Calculated properties

With r2SCAN, we obtain for Co4 Ga1 Ti3 (R-3m) a states at the Fermi level of 0.28 per eV per atom.
Calculations on C2 Sc1 Sn2 Ti3 (P3m1) with r2SCAN yield a states at the Fermi level of 0.38 per eV per atom.
Calculations on CaNi3Zn2 (P6/mmm) with r2SCAN yield a states at the Fermi level of 0.53 per eV per atom.
With r2SCAN, we obtain for Al1 Ni2 Sc1 Y1 (Imm2) a states at the Fermi level of 0.59 per eV per atom.
Calculations on Ir3 La2 Rh1 Sn4 (P-4m2) with r2SCAN yield a states at the Fermi level of 0.56 per eV per atom.
Calculations on CuAs (P63/mmc) with r2SCAN yield a states at the Fermi level of 0.42 per eV per atom.
With r2SCAN, we obtain for Ag1 In1 O1 Y4 (Cmcm) a states at the Fermi level of 0.19 per eV per atom.
Calculations on Al3 Ni1 Y10 (P63/mmc) with r2SCAN yield a states at the Fermi level of 0.71 per eV per atom.
With r2SCAN, we obtain for ScO (Fm-3m) a states at the Fermi level of 0.45 per eV per atom.
With r2SCAN, we obtain for Cu1 Ni1 Sr1 (P-6m2) a states at the Fermi level of 0.51 per eV per atom.
With r2SCAN, we obtain for Mg1 Pd5 Pt2 (Pbam) a states at the Fermi level of 1.21 per eV per atom.
Calculations on Pd12 Sb1 Y3 (P4/mmm) with r2SCAN yield a states at the Fermi level of 0.27 per eV per atom.
With r2SCAN, we obtain for Ga1 Ta2 (I4/mcm) a states at the Fermi level of 0.46 per eV per atom.
With r2SCAN, we obtain for Ag1 Al3 Ba2 Sn4 (P-4m2) a states at the Fermi level of 0.31 per eV per atom.
With r2SCAN, we obtain for Mg3Pd2Sn2 (C2/m) a states at the Fermi level of 0.29 per eV per atom.
Calculations on Mn6 Nb5 Ti1 (Immm) with r2SCAN yield a states at the Fermi level of 0.33 per eV per atom.
With r2SCAN, we obtain for Ge2 Sr3 Zn2 (C2/m) a states at the Fermi level of 0.46 per eV per atom.
Calculations on Pd1 Te1 (Imm2) with r2SCAN yield a states at the Fermi level of 0.55 per eV per atom.
With r2SCAN, we obtain for Ag2 Au1 Mg2 Sc2 Zn1 (P-4m2) a states at the Fermi level of 0.55 per eV per atom.
Calculations on Co3 La8 Ni2 (C2/m) with r2SCAN yield a states at the Fermi level of 0.82 per eV per atom.
With r2SCAN, we obtain for B1 C1 Ni1 Y1 (P4/nmm) a states at the Fermi level of 0.17 per eV per atom.
With r2SCAN, we obtain for Al3 Hf2 Zn1 (P63/mmc) a states at the Fermi level of 0.45 per eV per atom.
Calculations on CaMnCuC (P4/nmm) with r2SCAN yield a states at the Fermi level of 0.35 per eV per atom.
With r2SCAN, we obtain for TaNi2P (Pnma) a states at the Fermi level of 0.19 per eV per atom.